## ZnLiAsO$_4$ (I-4)
DFT-r2SCAN results
directionally averaged hole effective mass (harmonic mean): 3.132 mₑ

## Cu$_2$LaBaGe$_2$ (P-3m1)
DFT-HSE06 results
remark: doubtful: it includes the strain energy of another functional's geometry
ΔE$_f$: -0.57 eV per atom

## Cd$_5$CoLa (P4/mmm)
DFT-PBEsol results
theoretical density: 8.002 g/cm³
mean nearest-neighbour distance: 2.853 Å
a-axis lattice constant: 4.602 Å
lattice parameter c: 7.444 Å
average distance from the Cd site to its first coordination shell: 2.996 Å

## SrSiO$_3$ (Pm-3m), under uniaxial strain of +3% in the [110] direction, other dimensions fixed
DFT-HSE06 results
computed smallest direct gap: 4.712 eV

## ReRbCl$_6$ (R-3), using the CsReCl$_6$ cell parameters
r2SCAN+D3(BJ)-ATM results
net spin moment: 0.25 μB/atom

## Zr$_4$N$_2$SbS (P-6m2)
DFT-r2SCAN results
phonon-limited basal-plane resistivity at room temperature: 26.08 μΩ cm
electron-phonon coupling strength λ: 0.408
300 K electron mean free path: 6.950 nm

## Ba2Cu2SSe2 (C2/m)
HLE17 results
CBM effective mass: 0.63 mₑ

## Li$_2$SiO$_3$ (Cc)
DFT-PBEsol results
computed E$_{gap}$: 5.15 eV

## Sr$_2$SbSnAs (P2$_1$/m)
DFT-PBEsol results
remark: doubtful
low-frequency dielectric constant: 17.0

## BeBa$_3$N$_2$O (P4/mmm)
r2SCANh results
mean atomic volume: 20.6 A^3/atom

## AgRh (Pm-3m)
optB88-vdW results
ΔE$_f$: 0.44 eV per atom

## TaRbSCl$_4$ (C2), -2% isotropic strain within the (010) plane
DFT-PBEsol results
mean atomic volume: 27.0 A^3/atom